{"compound": "ThAm2O6", "space_group": "P-3m1", "method": "r²SCAN", "states at the Fermi level [per eV per atom]": 0.57}
{"compound": "TaRu3", "space_group": "Pnma", "method": "r²SCAN", "states at the Fermi level [per eV per atom]": 0.70}
{"compound": "MgAu4Zn2", "space_group": "I4/mmm", "method": "r²SCAN", "states at the Fermi level [per eV per atom]": 0.26}
{"compound": "Y2Ru2Si", "space_group": "C2/c", "method": "r²SCAN", "states at the Fermi level [per eV per atom]": 0.43}